[DFT (PBEsol)] Na2YAgI6 (space group R3), neutral sodium vacancy (site 1 of 2), periodic cell with 30 atoms (remark: doubtful: the moment doesn't fit the electron count, so bands are partly filled on this k-mesh): total spin moment per cell = 0.674 Bohr magnetons, largest single-site spin moment (m_max) = 0.130 Bohr magnetons